Calculated properties

With r²SCAN, we obtain for neutral antisite Al on the Ge sublattice (AlGe) in cobalt aluminum germanide (Co2Al2Ge) [P-3m1] (vs. pure elements, 30 atoms/cell) (remark: doubtful: it includes the strain energy of another functional's geometry) an E_f of -0.29 eV. With HSE12, we obtain for intermetallic Sn2HgBi2(001) [P-1] (thickness t = 23.0 Å) a computed band gap E_g of 0.00 eV. With HSE06, we obtain for the (001) surface of magnesium scandium selenide (Mg4ScSe5) [I4/mmm] (thickness t = 13.7 Å) (remark: doubtful: it includes the strain energy of another functional's geometry) a γ_surf of 0.35 J/m². With WC, we obtain for intermetallic Pu2Pt2In [P4/mbm] (remark: not the ground state) a mean density of states in a window of roughly ±0.2 eV centred on E_F of 3.052 states/eV per atom, an electron spin polarization in an energy window around E_F of 80.70 % and a largest atomic spin magnetic moment of 4.819 Bohr magnetons. With PBEsol, we obtain for a neutral missing Au atom (VAu) in intermetallic CaAu4Ag2 [I4/mmm] (calculated in a cell of 28 atoms) a mean density of states in a window of roughly ±0.4 eV centred on E_F of 0.326 states/eV per atom. With GW (G0W0 from r2SCAN), we obtain for thallium tantalum sulfide (Tl3TaS4) [I-43m] a computed width of the largest electronic gap close to E_F of 3.486 eV and a computed energy separation between the highest filled and lowest empty states of 3.486 eV. In the lab, Tl3TaS4 (I-43m) shows an optical gap of 2.6 eV (optical transmittance edge). Calculations on the (010) surface of AgSbSe [Pnma] (6.4 Å film) with r²SCAN yield a CBM depth below vacuum of 4.13 eV. Calculations on barium osmium hydride (Ba2OsH6) [Fm-3m] with HSE06 yield a unit-cell parameter a of 8.030 Å, a ρ_calc of 6.040 g/cc, a mean NN distance of 1.984 Å and a shortest interatomic distance d_min of 1.736 Å. Calculations on the (010) surface of Ga3AlAs2Sb2 [Cm] (6.3 Å film) with HSE06 yield a valence band maximum below the vacuum level of 5.26 eV. With HSE03, we obtain for the (110) surface of tungsten aluminum oxide (WAlO4) [C2/m] (thickness t = 9.7 Å) a computed band gap E_g of 2.00 eV. With GW (G0W0 from HSE06), we obtain for F substituting for N (FN) in pyrite-type SiN2 (1 of 16 replaced) a computed width of the largest electronic gap close to E_F of 6.276 eV and a computed energy separation between the highest filled and lowest empty states of 6.276 eV. Calculations on intermetallic V4Mo5(110) [I4/mmm] (thickness t = 6.5 Å) with r²SCAN yield a workfunction of 4.74 eV. With rVV10, we obtain for Se substituting for P (SeP) in lanthanum nickel phosphide (LaNiP) [P6_3/mmc] (1 of 12 replaced) (remark: doubtful: it includes the strain energy of another functional's geometry) a substitution energy of 0.01 eV. With PBEsol, we obtain for the (110) surface of Sc2FeIn [P4/mmm] (6.7 Å film) a mean density of states in a window of roughly ±0.2 eV centred on E_F of 1.346 states/eV per atom, an electron spin polarization in an energy window around E_F of -30.41 % and a largest atomic spin magnetic moment of 1.694 Bohr magnetons. Calculations on Pd substituting for Ge (PdGe) in chalcopyrite cadmium germanium phosphide (doped with 6.25% palladium) with r2SCANh yield a computed width of the largest electronic gap close to E_F of 0.665 eV, a net spin magnetisation per cell of 2 Bohr magnetons and a largest atomic spin magnetic moment of 0.493 Bohr magnetons. As measured, undoped CdGeP2 (chalcopyrite, I-42d) has a band gap of 1.8 eV (298 K). With PBEsol, we obtain for Ag substituting for Au in Ba2Au [P-3m1] (1 in 9) a substitution energy of 1.17 eV. With PBEsol, we obtain for Mn substituting for Co (MnCo) in intermetallic RhCoZnSn [F-43m] (doped with 25% manganese) (remark: doubtful) a mean density of states in a window of roughly ±0.4 eV centred on E_F of 0.574 states/eV per atom, a net spin magnetisation per cell of 0.009 Bohr magnetons, a largest atomic spin magnetic moment of 2.641 Bohr magnetons and an electron spin polarization in an energy window around E_F of -22.99 %. With PBEsol, we obtain for Hg3Zn2Te5 [R3m] a bulk elastic modulus of 44 GPa. Calculations on a neutral missing Pt atom (VPt) (site 1 of 3) in intermetallic Ca2Pt4AgGa3 [P-4m2] (vs. pure elements, 30 atoms/cell) with BLYP (remark: doubtful: it includes the strain energy of another functional's geometry) yield an E_f of 1.05 eV. With PBEsol, we obtain for Se substituting for Te (SeTe) (site 4 of 4) in Cd5STe4 [Cm] (1 of 12 replaced) a substitution energy of -0.34 eV. With PBEsol+SOC, we obtain for the (100) surface of mercury zinc sulfide (Hg2ZnS3) [Cmc2_1] (thickness t = 18.1 Å) a CBM depth below vacuum of 4.94 eV. With r2SCAN+D4, we obtain for C substituting for N (CN) (site 3 of 3) in CaB2N3H13 [P2_1/c] (1 of 12 replaced) (remark: doubtful: it includes the strain energy of another functional's geometry) a substitution energy of 2.96 eV. Calculations on the (100) surface of dysprosium nickel silicide (DyNi2Si2) [I4/mmm] (thickness t = 3.9 Å) with PBEsol yield a mean density of states in a window of roughly ±0.2 eV centred on E_F of 2.071 states/eV per atom, an electron spin polarization in an energy window around E_F of -60.54 % and a largest atomic spin magnetic moment of 4.603 Bohr magnetons. With r2SCAN+D3(BJ), we obtain for TiSn2S2Te4 [C2/m] a ρ_calc of 5.675 g/cc, a mean NN distance of 2.693 Å, a unit-cell parameter a of 14.51 Å, a lattice parameter b of 3.801 Å, a lattice parameter c of 9.405 Å and an angle β between the conventional lattice vectors a and c of 104.1 °. With MACE-MPA-0 (machine-learned potential), we obtain for lanthanum yttrium scandium oxide (La3Y2ScO6) [C2/m] an aggregate shear-wave velocity V_S of 2.962 km/s and a Debye temperature from elastic constants of 358.6 K. Calculations on La2PAs [R-3m] with PBEsol yield a heat of formation of -1.55 eV atom⁻¹. Calculations on Hg substituting for Ga (HgGa) in Ti4GaC2S [P-6m2] (1 of 4 replaced) with r2SCAN+SOC yield a mean density of states in a window of roughly ±0.4 eV centred on E_F of 0.351 states/eV per atom. With HISS, we obtain for perovskite calcium metaplumbate(001) (thickness t = 5.7 Å) a computed minimum direct band gap of 2.800 eV. With PBEsol, we obtain for the (100) surface of uranium nickel antimonide (UNiSb2) [P4/nmm] (thickness t = 8.6 Å) a γ_surf of 1.23 J/m². With r²SCAN, we obtain for Pb substituting for Sn (PbSn) in intermetallic Ti3Sn [Pm-3m] (1 of 8 replaced) a substitution energy of 0.80 eV. Calculations on intermetallic Pt2In3 [P-3m1] with rev-vdW-DF2 yield a mean density of states in a window of roughly ±0.4 eV centred on E_F of 0.264 states/eV per atom. Calculations on calcium yttrium silver sulfide (CaYAgS3) [P2_1/m] with r²SCAN yield a heat of formation of -1.82 eV atom⁻¹.